Calculated properties

| crystal | case | method | remark | result |
|---|---|---|---|---|
| gaseous WCl5(thf) | name: pentachloro(tetrahydrofuran)tungsten | ωB97M-V//ωB97X-D3(BJ) | not checked against measurements | EA_vert 3.01 eV |
| gaseous TiF4(py) | name: tetrafluoro(pyridine)titanium | r²SCAN-D4//ωB97X-D3(BJ) | not checked against measurements; this method's vertical and adiabatic electronic energies are in an impossible order, so at least one is poor | EA_vert 0.82 eV; adiabatic electron affinity (AEA) with the anion as a loose complex of fragments 0.70 eV |
| gaseous Cu(CO) | name: carbonylcopper | r²SCAN-D4//ωB97X-D3(BJ) | not checked against measurements; this method's vertical and adiabatic electronic energies are in an impossible order, so at least one is poor | EA_vert 0.78 eV |
| gaseous Ta(NEt)I3 | name: (ethylimido)triiodotantalum | CCSD(T)//ωB97X-D3(BJ) | not checked against measurements; probably a little low, as the bonds to iodine come out too short | EA_vert 1.25 eV; vertical detachment energy of the anion 1.78 eV |